At the r2SCAN meta-GGA level, a neutral Ru-on-Ir antisite (Ru_Ir) (next to 6 La and 1 Ru) in La6RuIr2Rh in R3 (30-atom host supercell, chemical potentials taken from the elemental phases) shows a formation energy of 1.25 eV.
At the optPBE-vdW level, a neutral Hf vacancy in HfPd5Cu2 in C2/m (32-atom cell, from the pure elements) (remark: doubtful: it includes the strain energy of another functional's geometry) shows a formation energy of 4.54 eV.
At the SevenNet-l3i5 (machine-learned potential) level, a neutral Ti-on-Al antisite (Ti_Al) in Ti5Ru4Al in P4/mmm (40-atom host supercell, chemical potentials taken from the elemental phases) shows a formation energy of 0.88 eV.
According to DFT-LDA, a neutral Cs-site vacancy (V_Cs) in vacancy-ordered double perovskite Cs2TeBr6 (36-atom host supercell, chemical potentials taken from the elemental phases) (remark: doubtful: it includes the strain energy of another functional's geometry) has a formation energy of 5.48 eV.